Calculated properties

interstitial-type O defect near the boundary of non-crystalline Al2O3 on non-crystalline InGa3Zn2O8, 2.9 Å inside a-Al2O3 from interface 2, coordinated by 2 O (q = +2) or 3 Al (q = -2) by HSE06 (remark: one site in one model; this method missed its lab check; includes rebonding) -> vertical level above valence band of amorphous InGa3Zn2O8 (charge +1 to 0) 3.53 eV, relaxation energy after the vertical transition (charge +1 to 0) 1.92 eV, mass-weighted displacement ΔQ between the charge states (+1/0) 8.0 amu^½ Å
gas-phase dissociative electron attachment e⁻ + TiCp(NH2)2 → TiCp(NH2) + NH2⁻ by B2GP-PLYP-D3(BJ)//ωB97X-D3(BJ) (remark: not checked against measurements) -> thermochemical threshold energy at 0 K 3.25 eV
F-substituted m-ZrO2(-111), initially bare, with 0.8 O per nm² removed and 2 F added for each, reaction O(surface) + F2(g) → 2 F(surface) + 1/2 O2(g), 1.33 nm^2 surface supercell by r2SCAN+rVV10 (remark: not checked against measurements) -> mean reaction energy (from zero up to this coverage) -5.81 eV
α-cristobalite SiO2(101) slab with single (Q3) silanols at a coverage of 4.9 nm⁻², O atom (in C3H11HfO6Ti; bonded to H and Hf; one of 2 alike) of the adsorbed product of the step Hf-O-H* + Ti(OMe)4 → Hf-O-Ti(OMe)3* + MeOH (earlier: HfCl4 binds at O-H and loses Cl as HCl, then H2O replaces the grafted group's Cl with OH, releasing HCl (three times)), adsorption density 0.61 nm⁻² by r2SCAN on r2SCAN+rVV10 geometries (remark: the product may have lower forms) -> Bader charge of O (ground state) -1.29 e, Bader charge of O (with the core hole, counting its charge) -0.77 e, adsorbate's gain of Bader electrons with the core hole (which overstates the charge transfer) 0.13, range of the initial-state O 1s shifts over the like atoms (highest less lowest) 0.16 eV